DFT results

(11-20)-oriented NbVC surface [P3m1, No. 156], film 6.0 angstroms in thickness by LDA -> work function 3.7 eV
TaNbAsP [Imm2], (010) surface, 5.1 Å film by PBEsol -> work function 4.5 eV
(100)-oriented PdPb2 surface [I4/mcm, No. 140], film 10.5 angstroms in thickness by PBE -> work function 3.9 eV
(11-20)-oriented CoAgAl4 surface [R-3m, No. 166], film 6.2 angstroms in thickness by AM05 -> work function 4.2 eV